First-principles data

clean 2×1-reconstructed Si(001) with two top layers of Ge, reaction SiHCl3(g) → SiHCl2* + Cl* (dissociative adsorption; the two halves go to the two atoms of one dimer) at whichever two nearby dimer atoms give the lowest path (bare Ge and bare Ge), surface cell area 2.36 nm² / r2SCAN+rVV10 / length of the new Si-Ge bond in the product: 2.36 Å / length of the new Cl-Ge bond in the product: 2.20 Å